At the RPBE//PBE0-D3(BJ) level, the gas-phase reaction Rh(cod)Cp → Rh(cyclo[CH2CH2CHCHCH2CHCHCH]) + CpH (cod: 1,5-cyclooctadiene) (remark: the same calculation in ωB97M-V missed its lab check on main-group barriers) shows a single-step activation enthalpy at 298 K of 293.3 kJ/mol.
At the ωB97M(2)//PBE0-D3(BJ) level, the gas-phase reaction SiH(NMe2)3 + H2O → Si(NMe2)3(OH) + H2 (remark: not checked against measurements; the barrier from the reactants' complex may be much higher) shows an enthalpy of activation, ΔH‡, at T = 298 K for a single step, with separated reactants as the zero of enthalpy of 146.6 kJ/mol.
At the ωB97M(2)//PBE0-D3(BJ) level, the gas-phase reaction InCp + NH3 → In(NH2) + CpH (remark: not checked against measurements; the saddle lies below the separated products; the barrier from the reactants' complex may be much higher) shows an enthalpy of activation, ΔH‡, at T = 298 K for a single step, with separated reactants as the zero of enthalpy of 117.9 kJ/mol.
According to PBE0-D3(BJ), the gas-phase reaction AlH3 + H2S → AlH2(SH) + H2 (remark: not checked against measurements; the barrier from the reactants' complex may be much higher) has an enthalpy of activation, ΔH‡, at T = 298 K for a single step, with separated reactants as the zero of enthalpy of -20.8 kJ/mol and a S(TS) − ΣS(separated reactants) at 298 K and 1 bar, one step of -129 J/(mol K).
According to PBE0-D3(BJ)//ωB97X-D3(BJ), the ligand redistribution TiBr$_{4}$(g) + SiH$_{2}$Cl$_{2}$(g) → TiBr$_{3}$Cl(g) + SiH$_{2}$BrCl(g) (remark: not checked against measurements) has an enthalpic barrier at 298 K from infinitely separated reactants along the singlet reaction path of 92.4 kJ/mol.
According to r2SCAN-D4//PBE0-D3(BJ), the gas-phase reaction SiMe3(NHSiMe3) + HF → SiMe3F + SiMe3(NH2) (remark: not checked against measurements; the barrier from the reactants' complex may be much higher) has an enthalpy of activation, ΔH‡, at T = 298 K for a single step, with separated reactants as the zero of enthalpy of 33.4 kJ/mol.
According to ωB97M-V//PBE0-D3(BJ), the gas-phase reaction Sb(OtBu)3 + NH3 → Sb(NH2)(OtBu)2 + tBuOH (remark: not checked against measurements; the barrier from the reactants' complex may be much higher) has an enthalpy of activation, ΔH‡, at T = 298 K for a single step, with separated reactants as the zero of enthalpy of 55.8 kJ/mol, a one-step free-energy barrier at T = 298 K and p = 1 bar, measured from the isolated reactants of 103 kJ/mol, a one-step free-energy barrier at T = 500 K and p = 1 bar, measured from the isolated reactants of 135 kJ/mol and a one-step free-energy barrier at T = 700 K and p = 1 bar, measured from the isolated reactants of 167 kJ/mol.
At the PBE0-D3(BJ)//ωB97X-D3(BJ) level, the vapor-phase conversion of Al(CH$_{3}$)$_{3}$ and CH$_{3}$ into Al(CH$_{2}$)(CH$_{3}$)$_{2}$ and CH$_{4}$ by an abstraction mechanism (remark: the same calculation in ωB97M-V missed its lab check on activation energies) shows a ΔH‡ (298 K, doublet path, vs. separated reactants) of 30.3 kJ/mol.
At the r2SCAN-D4//PBE0-D3(BJ) level, the gas-phase reaction TiF4 + SiH4 → TiHF3 + SiH3F (remark: not checked against measurements) shows an enthalpy of activation, ΔH‡, at T = 298 K for a single step, with separated reactants as the zero of enthalpy of 101.6 kJ/mol.
According to ωB97M(2)//PBE0-D3(BJ), the gas-phase reaction Mg(OMe)2 + H2O → Mg(OH)(OMe) + MeOH (remark: not checked against measurements; the saddle lies below the separated products; the reactants first form a complex; the barrier from the reactants' complex may be much higher) has an enthalpy of activation, ΔH‡, at T = 298 K for a single step, with separated reactants as the zero of enthalpy of -79.0 kJ/mol.
At the PBE0-D3(BJ) level, the gas-phase reaction SiHMe(OEt)2 → Si(OEt)2 + CH4 (remark: the same calculation in ωB97M-V missed its lab check) shows a single-step enthalpy barrier at 298 K of 343.1 kJ/mol and a single-step entropy of the transition state relative to the reactants at 298 K and 1 bar of 1 J/(mol K).
At the r2SCAN-D4//ωB97X-D3(BJ) level, the gas-phase oxygen transfer MoO2I2 + CO → MoOI2 + CO2 (remark: the same calculation in ωB97M-V missed its lab check on activation energies) shows an enthalpic barrier at 298 K from infinitely separated reactants along the singlet reaction path of 88.6 kJ/mol.
At the CCSD(T)//PBE0-D3(BJ) level, the gas-phase reaction Si(NHEt)(OMe)3 → SiH(OMe)3 + HN=CHMe (remark: not checked against measurements) shows a single-step enthalpy barrier at 298 K of 321.2 kJ/mol.
According to ωB97M(2)//PBE0-D3(BJ), the gas-phase reaction Hf(NMe2)3(NEt2) → Hf(NHEt)(NMe2)3 + C2H4 (remark: not checked against measurements) has a single-step enthalpy barrier at 298 K of 275.2 kJ/mol.
At the ωB97M-V//PBE0-D3(BJ) level, the gas-phase reaction ZnCl(OEt) → ZnCl(OH) + C2H4 (remark: not checked against measurements) shows a single-step enthalpy barrier at 298 K of 250.3 kJ/mol, a ΔG^‡ for one step at 298 K, 1 bar of 251 kJ/mol, a ΔG^‡ for one step at 500 K, 1 bar of 251 kJ/mol and a ΔG^‡ for one step at 700 K, 1 bar of 251 kJ/mol.
According to CCSD(T)//PBE0-D3(BJ), the gas-phase reaction TiF4 + H2S → TiF3(SH) + HF (remark: not checked against measurements; the barrier from the reactants' complex may be much higher) has an enthalpy of activation, ΔH‡, at T = 298 K for a single step, with separated reactants as the zero of enthalpy of 82.1 kJ/mol.
At the PBE0-D3(BJ) level, the gas-phase reaction WOF4 + SiH4 → W(O)HF3 + SiH3F (remark: not checked against measurements) shows an enthalpy of activation, ΔH‡, at T = 298 K for a single step, with separated reactants as the zero of enthalpy of 96.3 kJ/mol and a S(TS) − ΣS(separated reactants) at 298 K and 1 bar, one step of -136 J/(mol K).
At the PBE0-D3(BJ) level, the gas-phase reaction SeH(hmds) → Se + SiMe3(NHSiMe3) (hmds: bis(trimethylsilyl)amido) (remark: not checked against measurements; the products need a change of spin) shows a single-step enthalpy barrier at 298 K of 135.7 kJ/mol and a single-step entropy of the transition state relative to the reactants at 298 K and 1 bar of -4 J/(mol K).
According to ωB97M-V//PBE0-D3(BJ), the gas-phase reaction Hf(OtBu)4 + HF → HfF(OtBu)3 + tBuOH (remark: not checked against measurements; the saddle lies below the separated products; the reactants first form a complex; the barrier from the reactants' complex may be much higher) has an enthalpy of activation, ΔH‡, at T = 298 K for a single step, with separated reactants as the zero of enthalpy of -49.5 kJ/mol, a one-step free-energy barrier at T = 298 K and p = 1 bar, measured from the isolated reactants of 4 kJ/mol, a one-step free-energy barrier at T = 500 K and p = 1 bar, measured from the isolated reactants of 42 kJ/mol and a one-step free-energy barrier at T = 700 K and p = 1 bar, measured from the isolated reactants of 79 kJ/mol.
At the CCSD(T)//PBE0-D3(BJ) level, the gas-phase reaction RhCp(C2H4)2 + H2 → RhH(C2H4)2 + CpH (remark: not checked against measurements; the saddle lies below the separated products; oxidative addition wasn't searched) shows an enthalpy of activation, ΔH‡, at T = 298 K for a single step, with separated reactants as the zero of enthalpy of 174.8 kJ/mol.
According to PW6B95-D3(BJ)//ωB97X-D3(BJ), the gas-phase protolysis SiH3N(CH3)2 + HCOOH → SiH2(N(CH3)2)(OCHO) + H2 (remark: the same calculation in ωB97M-V missed its lab check on activation energies) has an enthalpic barrier at 298 K from infinitely separated reactants along the singlet reaction path of 78.3 kJ/mol.
According to CCSD(T)//PBE0-D3(BJ), the gas-phase reaction ScEt3 → ScHEt2 + C2H4 (remark: not checked against measurements; the saddle lies below the separated products) has a single-step enthalpy barrier at 298 K of 75.9 kJ/mol.
According to PW6B95-D3(BJ)//ωB97X-D3(BJ), the gas-phase conversion of SiCl(CH$_{3}$)$_{3}$ to Si(CH$_{3}$)$_{3}$(OCHO) via protonolysis by HCOOH with release of HCl (remark: the same calculation in ωB97M-V missed its lab check on activation energies) has an enthalpic barrier at 298 K from infinitely separated reactants along the singlet reaction path of 95.8 kJ/mol.
At the PBE0-D3(BJ) level, the gas-phase reaction AlH3 → AlH + H2 (remark: not checked against measurements) shows a single-step enthalpy barrier at 298 K of 251.7 kJ/mol and a single-step entropy of the transition state relative to the reactants at 298 K and 1 bar of 17 J/(mol K).